DFT results

Formula, Space group, Case, Theory, Remark, Result, measured
Al5P3As2, R3m, -, MACE-MPA-0 (machine-learned potential), without LO-TO splitting, highest zone-center phonon 434 cm-1, -
MnSe2, Pa-3, +3% biaxial strain in the (001) plane, HSE03, not the ground state, calculated band gap 0.00 eV, -
FeCo3Pt2, P3m1, -, PET-OMat-S (machine-learned potential), -, shear modulus (Hill average) 65.01 GPa; Young's modulus (Hill average) 175.8 GPa; elastic constant C11 346.9 GPa; elastic constant C12 150.8 GPa; elastic constant C13 122.6 GPa; elastic constant C33 307.1 GPa, -
InGaAlP3, Imm2, -, DFT-LDA, -, volume 21.4 Å³/atom, -
In4Te2SeS, P3m1, -, PBE+D3(BJ), -, lattice constant a 4.159 Å; lattice constant c 16.78 Å; density 5.453 g/cm³; mean distance to the nearest neighbour 2.723 Å, -
SnSi7C8, P3m1, -, HSE06@PBE, -, calculated smallest direct gap 3.240 eV, -
CaBi2O4, R3m, -, CHGNet 0.3.0 (machine-learned potential), -, volume 17.6 Å³/atom, -
AlAu, R-3m, -, DFT-LDA, doubtful, mean Fermi velocity 10.53 10⁵ m/s, -
Hg2ZnTe3, Imm2, +2% uniaxial strain along [010], CHGNet 0.3.0 (machine-learned potential), doubtful: it relaxed to a cell whose proportions differ from the given one's by over 8%, "energy relative to the unstrained cell 0.062 meV/atom; uniaxial stress, positive in tension 0.029 GPa", -
Mo4S6SeTe, Pm, +2.25% shear strain between [010] and [001], HSE06@PBE, -, calculated smallest direct gap 1.648 eV, -
PtNiGeSi, Pmn2_1, -0.8% uniaxial strain along [001], DFT (PBEsol), -, lattice constant a 3.506 Å; lattice constant b 5.525 Å; lattice constant c 5.801 Å; density 10.47 g/cm³; mean distance to the nearest neighbour 2.396 Å; shortest distance from Ge to its first shell of neighbours 2.427 Å, -
TlBiS2, R-3m, -2.4% uniaxial strain along [11-20], DFT (PBEsol), -, "energy relative to the unstrained cell 2.754 meV/atom; uniaxial stress, positive in tension -1.377 GPa", -
TiO2, P3_221, -, DFT (PBEsol), -, electron effective mass 1.15 m_e, "TiO2 (anatase, I41/amd): electron mass = 1 m_e (smallest effective mass, slightly oxygen-deficient)"
Y2O2Te, I4/mmm, -1% biaxial strain in the (001) plane, CHGNet 0.3.0+D3(BJ) (machine-learned potential), -, volume 18.6 Å³/atom, -
NiMo, P-6m2, -, DFT (PBEsol), -, lowest optical phonon at the zone centre (negative if imaginary) 159.3 cm⁻¹, -
Sc2CrSiN4, P-6m2, -, DFT (PBE), -, volume 11.4 Å³/atom, -
zinc-blende CdTe, F-43m, -1.2% biaxial strain in the (001) plane, SCAN, -, "energy relative to the unstrained cell 1.320 meV/atom; mean in-plane stress, positive in tension -0.504 GPa", -
Li2MgSnGe2, R3m, +0.8% biaxial strain in the (0001) plane, DFT (PBE), -, volume 21.8 Å³/atom, -
TiWC, P3m1, -, DFT (PBEsol), -, elastic Debye temperature 485.7 K, -
Ta2CP, P6_3/mmc, -, PET-OMAD-S (machine-learned potential), -, bulk modulus 237 GPa, -
NbGe2, I4/mmm, at 3 GPa, DFT (PBE), -, volume 16.4 Å³/atom, -
MgZnSSe, P3m1, on the lattice of CdZnSSe, DFT-LDA, -, hole mass (harmonic mean over directions) 0.372 m_e, -
Ge2ZrTiO6, Amm2, -, r2SCAN+rVV10, -, electron effective mass 0.40 m_e, -
In3As2Sb, Cm, Cm order with 44% unlike pairs, r2SCAN meta-GGA, -, formation energy -0.32 eV/atom, -